Computed values

At the transition-state theory on r²SCAN+rVV10 level, the reaction O-GaMe2* → O-Ga(CH2)* + CH4 (hydrogen transfer between ligands; following O-H* + GaMe3 → O-GaMe2* + CH4; the grafted Ga is bonded to one O and one OH of the surface) on α-cristobalite SiO2(101) with 4.9 single silanols per nm² (1.63 nm² cell) (remark: not checked against measurements; a lower path may exist) shows a lg(k/s⁻¹) at 100 °C of -34.7, a lg(k/s⁻¹) at 200 °C of -24.5, a lg(k/s⁻¹) at 300 °C of -17.9 and a lg(k/s⁻¹) at 400 °C of -13.2.

According to transition-state theory on rev-vdW-DF2//r²SCAN+rVV10, the reaction SiH2Cl2(g) → SiH2Cl* + Cl* (dissociative adsorption) at the two atoms of one dimer (bare Si and bare Si) on otherwise Br-covered Si(001) with a (2×1) reconstruction (2.36 nm² supercell) (remark: r2SCAN+rVV10 missed its lab check on barriers) has a log10 of the surface reaction rate constant in s⁻¹, starting from the adsorbed state, at 800 °C of 11.7 and a log10 of the surface reaction rate constant in s⁻¹, starting from the adsorbed state, at 1000 °C of 11.8.